NdMn₄Si₂ [P4₂/mnm, no. 136], temperature: 300 / DFT (r2SCAN) / share of the heat-carrying phonons' scattering that is by four-phonon collisions at 300 K by the Boltzmann equation in r2SCAN: 3.1 % / free path beyond which half of the heat is carried at 300 K by the Boltzmann equation in r2SCAN: 39.5 nm